Simulation summary

rev-vdW-DF2//r2SCAN+rVV10 gives HF adsorbed on a clean amorphous HfO2 surface (associative (non-dissociative) adsorption at 0.84 nm⁻²) (remark: not checked against measurements; one small patch, and a learned potential made the glass; at best metastable, as a reacted form is lower in r2SCAN+rVV10) an energy of adsorption, negative when adsorption is favorable of -0.71 eV. RPBE//rev-vdW-DF2 predicts that CH3 adsorbed on Ir(111) precovered with 1.9 (EtCp) per nm² (1.61 nm² cell) (remark: the same calculation in rev-vdW-DF2 missed its lab check on clean surfaces) has an Ead (negative = bound) of -1.83 eV. rev-vdW-DF2//r2SCAN+rVV10 gives SiCl4 adsorbed on the clean α-Al2O3(1-102) surface (associative (non-dissociative) adsorption at 0.82 nm⁻²) (remark: not checked against measurements; a bond of the surface opens) an energy of adsorption, negative when adsorption is favorable of -1.75 eV. r2SCAN+rVV10 predicts that octafluorocyclobutane adsorbed on α-quartz SiO2(0001) with 9.7 geminal silanols per nm² (coverage 0.70 per nm², intact) (remark: this method missed its lab check) has an energy of adsorption, negative when adsorption is favorable of -0.37 eV. ωB97M-V//r2SCAN+rVV10 gives NEt3 adsorbed on Si(100)-(2×1), with one H on each dimer atom (associative (non-dissociative) adsorption at 0.85 nm⁻²) (remark: not checked against measurements) an energy of adsorption, negative when adsorption is favorable of -0.48 eV. HSE06-D3//r2SCAN+rVV10 predicts that PH3 adsorbed on hydroxylated rutile SnO2(110), with 4.7 terminal OH and 4.7 bridging OH per nm² (coverage 0.78 per nm², intact) (remark: not checked against measurements; depends on the slab's thickness) has an energy of adsorption, negative when adsorption is favorable of -0.37 eV. optB88-vdW//rev-vdW-DF2 gives MoO2(acac)2 adsorbed on Mo(321) (acac: acetylacetonate) (remark: the same calculation in rev-vdW-DF2 missed its lab check; some starts fell apart, so it may be short-lived) an Ead (negative = bound) of -6.54 eV and a reaction energy to form it from solid molybdenum and gaseous CH4, H2O and H2 of 3.09 eV. RPBE-D3//r2SCAN+rVV10 predicts that CF3 adsorbed on hydroxylated monoclinic ZrO2(-111), with 4.5 bridging OH per nm² (coverage 0.75 per nm², intact) (remark: not checked against measurements; the gap nearly closes, so it's sensitive to the cell and method; a bond of the surface opens) has an energy of adsorption, negative when adsorption is favorable of -1.02 eV. ωB97M-V//r2SCAN+rVV10 predicts that AlEt3 adsorbed on bare β-Ga2O3(010) (coverage 0.73 per nm², intact) (remark: not checked against measurements; partly dissociated, with a bond stretched by over 18%; counts from the monomer, though the vapour can be largely dimers; the surface is metastable, as it has a lower form; at best metastable, as a reacted form is lower in r2SCAN+rVV10) has an energy of adsorption, negative when adsorption is favorable of -3.35 eV. RPBE-D3//r2SCAN+rVV10 gives HfCl4 adsorbed on fluorinated rutile TiO2(110) with 5.2 terminal and 5.2 bridging F per nm² (associative (non-dissociative) adsorption at 0.87 nm⁻²) (remark: not checked against measurements; depends on the slab's thickness; the surface is metastable, as it has a lower form) an energy of adsorption, negative when adsorption is favorable of -0.17 eV. rev-vdW-DF2 predicts that (2,4-dimethylpentadienyl)(ethylcyclopentadienyl)ruthenium adsorbed on Ru(0001), with a full layer of H in fcc hollows (associative (non-dissociative) adsorption at 0.99 nm⁻²) (remark: not checked against measurements) has an energy of adsorption, negative when adsorption is favorable of -0.82 eV. RPA+rSE@PBEsol//r2SCAN+rVV10 predicts that HF on an unpassivated Ge(100) wafer surface, p(2×2) with buckled dimers (associative (non-dissociative) adsorption at 0.78 nm⁻²) (remark: not checked against measurements; probably bound too strongly, as single excitations are large) has an energy of adsorption, negative when adsorption is favorable of -0.28 eV.